DFT results

compound & symmetry & system & method & Seebeck coefficient S at room temperature and doping concentration 1e+18 cm⁻³ [μV K⁻¹] & Seebeck coefficient S at room temperature and doping concentration 1e+19 cm⁻³ [μV K⁻¹] & Seebeck coefficient S at room temperature and doping concentration 1e+20 cm⁻³ [μV K⁻¹] & Seebeck coefficient S at room temperature and doping concentration 1e+21 cm⁻³ [μV K⁻¹] \\
\hline
Rb$_{2}$PdC$_{2}$ & #164 & negative charge carriers (e⁻) & HSE06+SOC & -511 & -315 & -138 & -37 \\